First-principles data

crystal, symmetry, system, method, remark, result
Ba8RhPtAg2, P2/m, -, r²SCAN, -, total DOS at the Fermi energy calculated with SOC 0.48 per eV per atom
LiTiO(AsO4), Pnma, -, r²SCAN with spin–orbit coupling, -, "bandgap (r2SCAN, SOC included) 3.83 eV"
Rb4CeSc3Te8, R-3m, -, r²SCAN+rVV10, -, Rb 4p electron count per atom (filled states) 6.0; occupied Rb 4p band center relative to the valence band maximum -12.13 eV; Ce 5d electron count per atom (filled states) 1.9; Ce 4f electron count per atom (filled states) 1.2; occupied Ce 4f band center relative to the valence band maximum -0.17 eV; Sc 3d electron count per atom (filled states) 1.6
PaO2F, P3m1, -, r²SCAN, -, Pa 6d electron count per atom (filled states) 1.4; occupied Pa 6d band center relative to the valence band maximum -3.29 eV; Pa 5f electron count per atom (filled states) 1.4; occupied Pa 5f band center relative to the valence band maximum -1.86 eV; O 2p electron count per atom (filled states) 4.6; occupied O 2p band center relative to the valence band maximum -1.66 eV
Sr3Ag2Ge3, Cmcm, -, r²SCAN, -, reflectance (λ = 450 nm) 43 %; reflectance (λ = 550 nm) 47 %; reflectance (λ = 633 nm) 44 %; reflectance (λ = 650 nm) 43 %
C12H8AgF6N6P, P-1, -, r²SCAN+rVV10, -, stiffness coefficient c45 0.5 GPa; stiffness coefficient c46 -8.6 GPa; stiffness coefficient c56 -2.3 GPa
NiCr2GeO6, R3, -, r²SCAN+U, -, average Ni Bader charge 1.34 e; average Cr Bader charge 1.88 e; average Ge Bader charge 2.50 e; average O Bader charge -1.27 e
NiAl2Cl8, C2/c, -, r²SCAN+U+rVV10 shifted to the HSE06 gap, -, direct absorption edge (α = 1 μm⁻¹) 4.43 eV; calculated energy difference ΔE (absorption onset minus band gap) 0.09 eV; direct absorption edge (α = 10 μm⁻¹) 4.65 eV; direct-transition absorption coefficient α(589 nm) 0.00 per μm; ideal solar cell efficiency for a 0.5 μm thick absorber with direct absorption only 0.0 %
ytterbium oxide chloride, R-3m, -, r²SCAN+rVV10, -, nearest-neighbour bond length d(Yb–O) 2.22 Å; nearest-neighbour bond length d(Yb–Cl) 2.74 Å
Cs2Sc2PaTe6, C2/m, -, r²SCAN+rVV10 shifted to the HSE06 gap, -, index of refraction at 589 nm for light polarized perpendicular to the ab-plane 2.37; refractive index n along [010] at λ = 589 nm 2.77; index of refraction for a-polarized light (589 nm) 2.77
LaNi2Al9, I4_1/amd, -, r²SCAN, "metallic, and in good metals electrons carry most of the heat", Pugh ratio (K/G) 2.02; longitudinal wave velocity 6.32 km s⁻¹; transverse speed of sound 3.45 km s⁻¹; Debye velocity 3.85 km s⁻¹; Debye temperature T_D 453 K; κ_min 1.2 W m-1 K-1
GaPO3Se, P1, -, r²SCAN with spin–orbit coupling, -, valence-band spin-splitting energy 10 meV; coefficient α of the SOC-induced valence-band spin splitting 0.12 eV Å; spin-splitting energy ΔE (CB) 0.00 meV; coefficient α of the linear-in-k spin splitting in the conduction band 0.15 eV Å
LaMg2AuSn, I4mm, -, r²SCAN, -, unscreened Drude plasma frequency ħω_p 3.50 eV; lowest principal unscreened plasma frequency 2.76 eV; energy of the lowest plasmon mode 11.19 eV; plasmonic quality factor −ε_1/ε_2 at 633 nm 0.40; solar energy absorption of an opaque layer 43 %; luminous transmittance of a 10 nm thick film 27 %
IrPd3Pt12, P4/mmm, 193Ir Mössbauer spectroscopy, r²SCAN, -, δ(Ir) relative to metallic Ir -0.68 mm/s
Ag3FeF8, P1, -, r²SCAN+U, -, stiffness coefficient c24 0.7 GPa; stiffness coefficient c25 -1.0 GPa; stiffness coefficient c26 -1.0 GPa; stiffness coefficient c34 0.4 GPa; stiffness coefficient c35 2.7 GPa; stiffness coefficient c36 1.6 GPa
CsAg2AuS2, C2/m, -, r²SCAN+rVV10, -, principal component of the electric field gradient at the cesium site 6.83 ×10²¹ V/m²; quadrupole asymmetry parameter for cesium 0.43; abs(C_Q) for Cs 0.567 MHz; highest Cs NQR frequency 0.119 MHz; principal component of the electric field gradient at the silver site -20.7 ×10²¹ V/m²; quadrupole asymmetry parameter for silver 0.12
Ac2Cu2O5, C2/m, -, r²SCAN shifted to the HSE06 gap, -, calculated energy difference ΔE (absorption onset minus band gap) 0.30 eV; direct absorption edge (α = 10 μm⁻¹) 3.11 eV; direct-transition absorption coefficient α(589 nm) 0.00 per μm; ideal solar cell efficiency for a 0.5 μm thick absorber with direct absorption only 3.0 %
ordered Hg0.2Cd0.8S, R3m, -, r²SCAN+rVV10, -, m_e* (∥ ab) 0.12 m_e; electron effective mass along the c axis 0.15 m_e
SmPd2Al3, P6/mmm, -, r²SCAN, -, Sm 5d electron count per atom (filled states) 2.1; centre of gravity of the occupied Sm 5d states with respect to the Fermi energy -2.16 eV; Pd 4d electron count per atom (filled states) 9.3; centre of gravity of the occupied Pd 4d states with respect to the Fermi energy -3.68 eV; Al 3p electron count per atom (filled states) 2.3; centre of gravity of the occupied Al 3p states with respect to the Fermi energy -3.21 eV
Cs3HF2, P-3m1, -, r²SCAN+rVV10, -, mean atomic volume 28 Å³/atom
Mg5Pt6Ag, Immm, -, r²SCAN, -, L* 82; color coordinate a* -1; CIELAB b* 4; C* value in CIELAB color space 4
VP4O12, C2/m, -, HSE, -, size of the largest magnetic moment inside any vanadium atomic sphere 0.80 Bohr magnetons
nickelous carbonate, R-3c, -, r²SCAN+U, -, m_e* (∥ ab) 4.5 m_e; electron effective mass along the c axis 10 m_e
Ba3Ag2Sn7, Cmmm, -, r²SCAN, -, mean atoms-in-molecules (AIM) basin volume for Ba 28.0 Å^3; mean atoms-in-molecules (AIM) basin volume for Ag 24.9 Å^3; mean atoms-in-molecules (AIM) basin volume for Sn 32.7 Å^3
WMo3Te6Se2, P3m1, -, r²SCAN+rVV10, -, Te 5p electron count per atom (filled states) 4.1; occupied Te 5p band center relative to the valence band maximum -3.19 eV; Se 4p electron count per atom (filled states) 4.2; occupied Se 4p band center relative to the valence band maximum -3.79 eV
NaLiCeSe3, P21/m, -, HSE, -, calculated minimum vertical gap between the valence and conduction bands 1.84 eV; calculated fundamental gap including spin–orbit effects 1.55 eV; calculated lowest direct bandgap including spin-orbit interaction 1.68 eV
C12H22N4, P-1, -, HSE, -, calculated VBM–CBM gap 4.2 eV
Ba6Co5O15, P1, -, r²SCAN+U, -, energy separation between the spin-up and spin-down valence band maxima 0.07 eV; energy of the other spin channel's band edge above the conduction band minimum 0.13 eV
KCu2H3Se2O10, C2/m, -, r²SCAN+U, -, distance to the convex hull 0.0 meV per atom; D_calc 3.95 g cm⁻³
Nb3SI4Br3, P3m1, -, r²SCAN+rVV10, -, Nb 4d electron count per atom (filled states) 4.1; occupied Nb 4d band center relative to the valence band maximum -2.33 eV; S 3p electron count per atom (filled states) 4.3; occupied S 3p band center relative to the valence band maximum -3.17 eV; I 5p electron count per atom (filled states) 5.2; occupied I 5p band center relative to the valence band maximum -2.48 eV
Ca2Rh2B, C2/c, -, r²SCAN, -, Im ε_inter at ħω = 0.5 eV 43; Im ε_inter at ħω = 0.75 eV 30; Im ε_inter at ħω = 1 eV 19; Im ε_inter at ħω = 1.25 eV 20; Im ε_inter at ħω = 1.5 eV 18; Im ε_inter at ħω = 2 eV 17
Ir3Zn7, C2/m, -, r²SCAN, -, stiffness coefficient c44 89.0 GPa; stiffness coefficient c55 40.6 GPa; stiffness coefficient c66 91.2 GPa; stiffness coefficient c15 20.6 GPa; stiffness coefficient c25 -11.4 GPa; stiffness coefficient c35 -20.3 GPa